| formula | symmetry | method | shear modulus μ [GPa] | E-modulus [GPa] | Poisson's ratio | crystal density [g/cm3] | bulk modulus under hydrostatic loading [GPa] | AU | lab value |
|---|---|---|---|---|---|---|---|---|---|
| CaY2Se4 | No. 10 | r2SCAN+rVV10 | 31.9 | 78.0 | 0.22 | 4.53 | 46.0 | 0.44 | CaY2Se4 (Yb3Se4 type): density 4.47 g/cm³ (X-ray) |